Calculated properties

W2Se3S, sheet, +4.8% biaxial strain in its plane
functional: HSE06@PBE
calculated band gap: 1.3 eV

SnGe3Si2N8 (Pm), -0.8% uniaxial strain along [010]
functional: HSE06@PBE
calculated band gap: 3.6 eV

wurtzite indium monoantimonide
functional: B3LYP
remark: doubtful: the run may have ended in a false, metastable or unconverged electronic or spin state
calculated band gap: 0.5 eV
experimental value: InSb (cubic, F-43m): band gap 0.18 eV (300 K)

CSi3O8 (C2/m, monoclinic)
functional: HSE06@PBE
calculated band gap: 5.2 eV